First-principles data

| Crystal | Case | Theory | Remark | Result |
|---|---|---|---|---|
| O substituting for N at the Σ5 (210)[001] symmetric tilt boundary in rocksalt TiN | one impurity atom per 0.80 nm² | PBEsol | not checked against measurements | solute-induced change in the work of separation per solute atom in the Rice-Wang model, lowest-energy site on either fracture surface (negative = embrittling) -0.43 eV |
| Mg solute at the CSL-matched Cu(111)‖W(110) interface | one solute atom per 1.11 nm², with W strained -0.3% and -2.3% to fit a 10:8 surface-cell match at 5.3° rotation | r2SCAN | this method missed its lab check; an idealized interface, with no sites tried inside the W; the conductor would break within itself first | Rice-Wang embrittlement energy per solute atom, signed negative for embrittlers and positive for cohesion enhancers, solute ending up on the W fracture surface -0.45 eV; change in work of separation per unit area (solute on the W fracture surface) -0.07 J/m^2 |
| Al-site P at the commensurate RuAl(110)/TaN(0001) heterointerface, with TaN in the WC structure type and Ta-terminated | area per solute 1.51 nm², supercell with 6:10 surface cells, rotation angle 24.7°, in-plane strains in TaN of 1.6% and -0.5% | RPBE | the same calculation in r2SCAN missed its lab check; an idealized interface, with no sites tried inside the TaN; the conductor would break within itself first | solute-induced change in the work of separation per solute atom in the Rice-Wang model, solute on the RuAl side after fracture (negative = embrittling) -0.07 eV |
| IrAl (CsCl prototype), Σ3 (112)[1-10] symmetric tilt grain boundary, Sn on Al site | one impurity atom per 0.88 nm² | RPBE | not checked against measurements | solute-induced change in the work of separation per solute atom in the Rice-Wang model, lowest-energy site on either fracture surface (negative = embrittling) -2.15 eV |
| Pd at the Σ7 (321)[-111] symmetric tilt grain boundary in fcc Cu | one solute atom per 0.96 nm² | RPBE | only its sign in r2SCAN was checked against measurements | solute-induced change in the work of separation per solute atom in the Rice-Wang model, lowest-energy site on either fracture surface (negative = embrittling) 0.14 eV |
| Al substituting for Si at the coincidence interface of Si-terminated NiSi2(111) with Ti-terminated TiN(111) | one solute atom per 0.88 nm², matched at 7:12 surface cells, rotated by 10.9°, TiN strained by -2.8% and -2.8% | PBEsol | the same calculation in r2SCAN missed its lab check; an idealized interface, with no sites tried inside the TiN; the conductor would break within itself first | solute-induced change in the work of separation per solute atom in the Rice-Wang model, solute on the NiSi2 side after fracture (negative = embrittling) 0.08 eV |
| interstitial C at the metastable form of the coincidence interface of NiAl(110) with N-terminated wurtzite AlN(000-1) | one solute atom per 0.93 nm², matched at 8:11 surface cells, rotated by 12.4°, AlN strained by 3.7% and -2.7% | r2SCAN | this method missed its lab check; an idealized interface, with no sites tried inside the AlN; the clean interface may be only metastable; the fracture surfaces are metastable; the conductor would break within itself first | solute-induced change in the work of separation per solute atom in the Rice-Wang model, solute on the NiAl side after fracture (negative = embrittling) -0.42 eV; change in work of separation per unit area, solute on the NiAl fracture surface -0.07 J/m^2 |
| W at the coincidence interface of Ir(111) with N-terminated wurtzite AlN(000-1) | one solute atom per 0.77 nm², matched at 4:3 surface cells, rotated by 30°, AlN strained by 1% and 1% | RPBE | the same calculation in r2SCAN missed its lab check; an idealized interface, with no sites tried inside the AlN; the fracture surfaces are metastable | Rice-Wang embrittlement energy per solute atom, signed negative for embrittlers and positive for cohesion enhancers, solute ending up on the Ir fracture surface -0.11 eV |
| Ti_W substitutional defect at the (103) symmetric [010]-tilt grain boundary in C11b WSi2 | one impurity atom per 1.00 nm² | r2SCAN | not checked against measurements | solute-induced change in the work of separation per solute atom in the Rice-Wang model, lowest-energy site on either fracture surface (negative = embrittling) -0.71 eV; change in work of separation per unit area (solute at its most stable site on either fracture surface) -0.11 J/m^2; ΔE_seg,surf vs substitutional site in bulk WSi2, most stable site on either fracture surface, negative if bound -1.09 eV |
| NiAl (CsCl prototype), Σ3 (111)[1-10] symmetric tilt grain boundary, Mg on Ni site | one impurity atom per 0.57 nm² | r2SCAN | not checked against measurements; the fracture surfaces are metastable | ΔW_sep per solute atom (Rice-Wang), as-cleaved solute site, negative for embrittlement -0.98 eV; ΔW_sep (solute at its as-cleaved surface site) -0.28 J/m^2; E(solute at its as-cleaved free-surface site) − E(solute substituted in bulk NiAl) -1.30 eV |
| Nb at the coincidence interface of Rh(111) with Ta-terminated WC-type TaN(0001) | one solute atom per 1.00 nm², matched at 16:13 surface cells, rotated by 13.9°, TaN strained by 1.5% and 1.5% | RPBE | the same calculation in r2SCAN missed its lab check; an idealized interface, with no sites tried inside the TaN; the conductor would break within itself first | Rice-Wang embrittlement energy per solute atom, signed negative for embrittlers and positive for cohesion enhancers, solute ending up on the Rh fracture surface -0.43 eV |
| Ni segregated to the coincidence interface between Cu(111) and N-terminated wurtzite AlN(000-1) | area per solute 0.72 nm², supercell with 13:9 surface cells, rotation angle 13.9°, in-plane strains in AlN of -2.2% and -2.2% | r2SCAN | this method missed its lab check; an idealized interface, with no sites tried inside the AlN; the cell's two interfaces act on each other across the thin layer; the conductor would break within itself first; the fracture surfaces are metastable; includes a transfer of charge that parted faces wouldn't have | solute-induced change in the work of separation per solute atom in the Rice-Wang model, solute on the AlN side after fracture (negative = embrittling) -1.34 eV; change in work of separation per unit area, solute on the AlN fracture surface -0.30 J/m^2 |